Crystal; Space group; System; Theory; Result
rocksalt PbS; -; aluminum in an interstitial position (Al_i); HSE06; dNN(Al–S) at q = +3 2.26 angstrom
Zn4SeS3; P-43m; Al on Zn's site, an ordered alloy; DD-RSH-CAM; "dNN(Al–S) at q = +1 2.26 angstrom; off-centre displacement of the Al atom at charge +1 0.01 angstrom"